First-principles data

formula  symmetry  experiment  functional  remark  E_f [eV atom⁻¹]
VO  F-43m, #216  VO (face-centred cubic, Fm-3m): formation enthalpy -431.8 kJ/mol, or -2.238 eV/atom (298 K)  N12  not the ground state; doubtful  -1.5
SnSeTe  P1  -  HSE06+D3(BJ)  doubtful: it includes the strain energy of another functional's geometry  -0.2